We ran dielectric-dependent r²SCAN hybrid on r²SCAN geometries on the Frank partial at the edge of an interstitial-type faulted loop in aluminium antimonide (F-43m) (b = 1/3⟨111⟩, line direction ⟨110⟩, stacking fault on (111), lowest-energy core structure found, dislocation dipole array with core separation 23 Å) (remark: not checked against measurements; a split core, whose energy depends on the cell) and found that its total energy per unit length of dislocation line, E<sub>core</sub> + E<sub>el</sub> + E<sub>SF</sub>, Al/Sb core average is 0.853 eV/Å.
When the perfect dislocation of pure screw character in germanium (Fd-3m) (Burgers vector 1/2⟨110⟩, line along ⟨110⟩, core structure: glide set, reconstructed with a double period, dipole array with cores 20 Å apart) is calculated with HSE06 on r²SCAN geometries (remark: not checked against measurements), the dislocation line energy (core + elastic) is 0.810 eV/Å.
We ran HSE06 on r²SCAN geometries on the 90° Shockley partial in ZnS (F-43m) (Burgers vector 1/6⟨112⟩, line along ⟨110⟩, glide plane (111), core structure: glide set, unreconstructed, dipole array with cores 18 Å apart) (remark: not checked against measurements) and found that its total energy per unit length of dislocation line, E<sub>core</sub> + E<sub>el</sub> + E<sub>SF</sub>, S/Zn core average is 0.597 eV/Å.
We ran dielectric-dependent r²SCAN hybrid on r²SCAN geometries on the Frank partial at the edge of an interstitial-type faulted loop in zinc(II) selenide (F-43m) (b = 1/3⟨111⟩, line direction ⟨110⟩, stacking fault on (111), lowest-energy core structure found, dislocation dipole array with core separation 20 Å) (remark: not checked against measurements) and found that its total energy per unit length of dislocation line, E<sub>core</sub> + E<sub>el</sub> + E<sub>SF</sub>, Se/Zn core average is 0.948 eV/Å.
We ran dielectric-dependent r²SCAN hybrid on r²SCAN geometries on the non-dissociated 60° dislocation in aluminium phosphide (F-43m) (Burgers vector 1/2⟨110⟩, line along ⟨110⟩, glide plane (111), core structure: shuffle set, with a fivefold column, dipole array with cores 18 Å apart) (remark: not checked against measurements) and found that its average dislocation energy per unit length for the aluminum and phosphorus cores, core and elastic terms included is 1.327 eV/Å.
We ran HSE06 on r²SCAN geometries on the 90° Shockley partial dislocation in indium(III) phosphide (F-43m) (Burgers vector 1/6⟨112⟩, line along ⟨110⟩, glide plane (111), core structure: glide set, with the double-period reconstruction, dipole array with cores 20 Å apart) (remark: not checked against measurements) and found that its total energy per unit length of dislocation line, E<sub>core</sub> + E<sub>el</sub> + E<sub>SF</sub>, In/P core average is 0.494 eV/Å.
When the perfect screw dislocation in GaSb (F-43m) (Burgers vector 1/2⟨110⟩, line along ⟨110⟩, core structure: shuffle set, in the middle of a six-membered ring, dipole array with cores 21 Å apart) is calculated with HSE06 on r²SCAN geometries (remark: not checked against measurements), the dislocation line energy (core + elastic) is 0.711 eV/Å.
When the 30° Shockley partial in ZnTe (F-43m) (Burgers vector 1/6⟨112⟩, line along ⟨110⟩, glide plane (111), core structure: glide set, unreconstructed, dipole array with cores 20 Å apart) is calculated with dielectric-dependent r²SCAN hybrid on r²SCAN geometries (remark: not checked against measurements), the total energy per unit length of dislocation line, E<sub>core</sub> + E<sub>el</sub> + E<sub>SF</sub>, Te/Zn core average is 0.292 eV/Å.
We ran r²SCAN on RPBE geometries on the ⟨100⟩ edge dislocation in Fe (Im-3m) (Burgers vector ⟨100⟩, line along ⟨011⟩, glide plane (011), dipole array with cores 19 Å apart) (remark: not checked against measurements) and found that its dislocation line energy (core + elastic) is 1.161 eV/Å.
When the Frank partial of interstitial type in Si (Fd-3m) (Burgers vector 1/3⟨111⟩, line along ⟨110⟩, fault plane (111), core structure: 5/7 ring, with every atom fourfold, dipole array with cores 19 Å apart) is calculated with HSE06 on r²SCAN geometries (remark: not checked against measurements), the E<sub>core</sub> + E<sub>el</sub> + E<sub>SF</sub> per unit length of dislocation is 1.091 eV/Å.
When the edge dislocation of the prismatic ⟨a⟩ slip system in titanium (P6<sub>3</sub>/mmc) (1/3⟨11-20⟩(1-100) slip system, dislocation line along [0001], dipole supercell with cores 23 Å apart) is calculated with DFT-PBEsol (remark: not checked against measurements), the dislocation line energy (core + elastic) is 0.660 eV/Å, the prelogarithmic energy factor is 0.215 eV/Å and the dislocation excess volume per unit length is 1.4 Å³/Å.
We ran RPBE on PBEsol geometries on the 1/2⟨110⟩ edge dislocation in Al (Fm-3m) (Burgers vector 1/2⟨110⟩, line along ⟨112⟩, glide plane (111), dipole array with cores 25 Å apart) (remark: not checked against measurements) and found that its dislocation line energy (core + elastic) is 0.397 eV/Å.
We ran dielectric-dependent r²SCAN hybrid on r²SCAN geometries on the Frank partial of vacancy type in GaP (F-43m) (Burgers vector 1/3⟨111⟩, line along ⟨110⟩, fault plane (111), lowest core structure found, dipole array with cores 17 Å apart) (remark: not checked against measurements; a split core, whose energy depends on the cell) and found that its total energy per unit length of dislocation line, E<sub>core</sub> + E<sub>el</sub> + E<sub>SF</sub>, Ga/P core average is 1.067 eV/Å.
We ran HSE06 on r²SCAN geometries on the 30° Shockley partial dislocation in carborundum (F-43m) (Burgers vector 1/6⟨112⟩, line along ⟨110⟩, glide plane (111), core structure: glide set, with its core atoms paired along the line, dipole array with cores 15 Å apart) (remark: not checked against measurements) and found that its total energy per unit length of dislocation line, E<sub>core</sub> + E<sub>el</sub> + E<sub>SF</sub>, C/Si core average is 0.946 eV/Å.
We ran DFT-PBEsol on the 1/2⟨110⟩ 60° dislocation in Cu (Fm-3m) (Burgers vector 1/2⟨110⟩, line along ⟨110⟩, glide plane (111), dipole array with cores 22 Å apart) (remark: not checked against measurements) and found that its dislocation line energy (core + elastic) is 0.553 eV/Å, its prelogarithmic energy factor is 0.267 eV/Å and its dislocation excess volume per unit length is 1.9 Å³/Å.
When the threading dislocation of pure edge character (Burgers vector a) in aluminium nitride (P6<sub>3</sub>mc) (Burgers vector b = 1/3⟨11-20⟩, ξ ∥ [0001], glide plane (1-100), most stable core structure found, periodic dipole array, core–core distance 16 Å) is calculated with DFT-r2SCAN (remark: not checked against measurements), the E/L (core + elastic), average over two unlike cores is 2.706 eV/Å, the prelogarithmic energy factor is 0.867 eV/Å and the dislocation excess volume per unit length (average of two inequivalent cores) is 1.1 Å³/Å.
When the non-dissociated 60° dislocation in cadmium(II) telluride (F-43m) (slip vector 1/2⟨110⟩ on (111), dislocation line ∥ ⟨110⟩, minimum-energy core of those found, 22 Å between the two cores of the dipole) is calculated with HSE06 on r²SCAN geometries (remark: not checked against measurements; a split core, whose energy depends on the cell), the average dislocation energy per unit length for the cadmium and tellurium cores, core and elastic terms included is 0.561 eV/Å.
When the prismatic ⟨a⟩ edge dislocation in Co (P63/mmc) (Burgers vector 1/3⟨11-20⟩, line along [0001], glide plane (1-100), dipole array with cores 20 Å apart) is calculated with r²SCAN on RPBE geometries (remark: not checked against measurements; this method wrongly puts fcc cobalt below hcp), the dislocation line energy (core + elastic) is 0.873 eV/Å.
When edge dislocations with b = 1/2⟨110⟩ in iridium (Fm-3m) (slip vector 1/2⟨110⟩ on (111), line sense along ⟨112⟩, dipole configuration with 24 Å between the two cores) is calculated with RPBE on PBEsol geometries (remark: not checked against measurements), the dislocation line energy (core + elastic) is 1.954 eV/Å.
We ran HSE06 on r²SCAN geometries on the c-type threading dislocation in gallium(III) nitride (P6<sub>3</sub>mc) (pure screw, b = [0001] along its own line, minimum-energy core found, supercell with a ±b pair spaced 18 Å apart) (remark: not checked against measurements) and found that its dislocation line energy (core + elastic) is 3.655 eV/Å.
We ran HSE06 on r²SCAN geometries on the basal 30° Shockley partial in ZnO (P63mc) (Burgers vector 1/3⟨1-100⟩, line along ⟨11-20⟩, glide plane (0001), core structure: glide set, unreconstructed, dipole array with cores 15 Å apart) (remark: not checked against measurements) and found that its total energy per unit length of dislocation line, E<sub>core</sub> + E<sub>el</sub> + E<sub>SF</sub>, O/Zn core average is 0.426 eV/Å.
When the perfect 60° dislocation in C (Fd-3m) (Burgers vector 1/2⟨110⟩, line along ⟨110⟩, glide plane (111), core structure: glide set, with a 5/7 ring and its core atoms paired along the line, dipole array with cores 12 Å apart) is calculated with HSE06 on r²SCAN geometries (remark: not checked against measurements), the dislocation line energy (core + elastic) is 3.812 eV/Å.
When the 60° 1/2⟨110⟩ dislocation in platinum (Fm-3m) (slip vector 1/2⟨110⟩ on (111), line sense along ⟨110⟩, dipole configuration with 22 Å between the two cores) is calculated with r²SCAN on PBEsol geometries (remark: not checked against measurements), the dislocation line energy (core + elastic) is 0.727 eV/Å.
We ran dielectric-dependent r²SCAN hybrid on r²SCAN geometries on the vacancy-type Frank partial dislocation in aluminium arsenide (F-43m) (b = 1/3⟨111⟩, line direction ⟨110⟩, stacking fault on (111), lowest-energy core structure found, dislocation dipole array with core separation 17 Å) (remark: not checked against measurements; a split core, whose energy depends on the cell) and found that its total energy per unit length of dislocation line, E<sub>core</sub> + E<sub>el</sub> + E<sub>SF</sub>, Al/As core average is 1.096 eV/Å.